Calculated properties

formula  system  functional  remark  result
amorphous HfO2 with 6.7 OH per 100 Å² of surface  reaction [C4H10O3P]H* + HfI4 → [C4H10O3P]HfI3* + HI at a full inhibitor layer of butylphosphonic acid (bound by BuPO3H2 + OH* → PC4H10O3* + H2O; 3.3 per nm²), A = 1.19 nm², P = 10 Pa  transition-state theory on ωB97M-V//r²SCAN+rVV10  not checked against measurements; one patch of a glass that a learned potential made; with estimated vibrations  log10 of the rate constant of desorption of the gaseous product in s⁻¹ (250 °C) 9.6
clean Ru(0001) surface  reaction C7H18NSi* → CH2* + C6H16NSi* at a full inhibitor layer of (diethylamino)trimethylsilane (bound by SiMe3(NEt2) → SiC7H18N* + ½ H2; 1.9 per nm²), 1.57 nm² periodic slab model  transition-state theory on r²SCAN+rVV10  this method missed its lab check on layers' densities and losses; faster ways of decomposing weren't searched; the product can fall back, so it assumes a further step that takes 1 s; the products may lie far above their lowest places; with estimated vibrations  log10 of the net rate per site in s⁻¹, ignoring competing reactions (150 °C) 2.8; log10 of the net rate per site in s⁻¹, ignoring competing reactions (250 °C) 2.2; log10 of the net rate per site in s⁻¹, ignoring competing reactions (350 °C) 1.7; log10 of the net rate per site in s⁻¹, ignoring competing reactions (450 °C) 1.4
α-cristobalite SiO2(101) with a surface Si-H density of 4.9 nm⁻²  RuO4 adsorbed, 1.63 nm² periodic slab model  transition-state theory on r²SCAN+rVV10  not checked against measurements; a lower, reacted state exists  Arrhenius activation energy of molecular desorption (250 °C) 0.22 eV; log10 of the prefactor of molecular desorption in s⁻¹ (250 °C) 15.0; log10 of the rate constant of molecular desorption in s⁻¹ (150 °C) 12.3; log10 of the rate constant of molecular desorption in s⁻¹ (250 °C) 12.8
clean Cu(111) surface  reaction [C4H3S]* + HfCp(NMe2)3 → NMe2* + [C4H3S]Hf(C5H5)(NMe2)2* (HfCp(NMe2)3 = (cyclopentadienyl)tris(dimethylamido)hafnium) at a full inhibitor layer of thiophene (bound by thiophene → C4H3S* + ½ H2; 4.7 per nm²), less one molecule per cell,, 1.48 nm² periodic slab model  rev-vdW-DF2//r²SCAN+rVV10  not checked against measurements; from a constrained structure, not a true saddle  transition-state energy (relative to the separated reactants) 2.00 eV; activation barrier (from the adsorbed state) 2.62 eV